Simulation summary

Within RPBE-D3//r2SCAN+rVV10, MoCl5 adsorbed on bare hexagonal La2O3(0001) (coverage 0.83 per nm², intact) (remark: not checked against measurements) is found to have a binding energy to the surface (negative if bound) of -2.83 eV. N2O on fluorinated rutile SnO2(110) (4.7 terminal F and 4.7 bridging F per nm²) (coverage 0.78 per nm², intact) was studied in rev-vdW-DF2//r2SCAN+rVV10 (remark: not checked against measurements; depends on the slab's thickness), where its binding energy to the surface (negative if bound) equals -0.21 eV. SiH2Cl2 adsorbed on Cl-precovered (9.1 nm⁻²) Si-terminated NbSi2(10-12) (1.53 nm² cell) was studied in r2SCAN+rVV10//rev-vdW-DF2 (remark: the same calculation in rev-vdW-DF2 missed its lab check on clean surfaces; the surface itself rearranges; the layer rearranges into a lower form than its reference; an adsorbed state may be short-lived; it may split as it lands; the layer has a lower arrangement that the search missed; the search may have missed a lower arrangement of the layer; may include a further rebuilding of the surface), where its ΔE_ads (negative for stable adsorption) equals -0.37 eV. Within r2SCAN+rVV10//rev-vdW-DF2, cyclo[CH2CH2CH2CH2CH2] adsorbed on Rh(100) (remark: the same calculation in rev-vdW-DF2 missed its lab check) is found to have a ΔE_ads (negative for stable adsorption) of -0.84 eV and a formation energy referenced to gas-phase CH4 and H2 of 3.08 eV. Within RPBE//rev-vdW-DF2, WCl5 adsorbed on Si-terminated tetragonal WSi2(112) precovered with 6.4 Cl per nm² (1.24 nm² cell) (remark: the same calculation in rev-vdW-DF2 missed its lab check on clean surfaces; the surface itself rearranges; the layer has a lower arrangement that the search missed; may include a further rebuilding of the surface) is found to have a ΔE_ads (negative for stable adsorption) of 0.46 eV. GaN(0001) with three F for every four top Ga atoms and adsorbed BCl3 (coverage 0.95 per nm², intact) was studied in RPBE-D3//r2SCAN+rVV10 (remark: not checked against measurements; the slab has an unscreened polarization field; a bond of the surface opens), where its binding energy to the surface (negative if bound) equals -1.28 eV. H2O adsorbed on Ir(211) precovered with 1.6 hfac per nm² (1.82 nm² cell, hfac: hexafluoroacetylacetonate) was studied in RPBE//rev-vdW-DF2 (remark: the same calculation in rev-vdW-DF2 missed its lab check on clean surfaces), where its ΔE_ads (negative for stable adsorption) equals -0.33 eV. MoHCp(CO)3 adsorbed on Mo(110) precovered with 11.4 H per nm² (1.75 nm² cell) was studied in rev-vdW-DF2 (remark: this method missed its lab check on clean surfaces; it may split as it lands), where its ΔE_ads (negative for stable adsorption) equals -4.56 eV.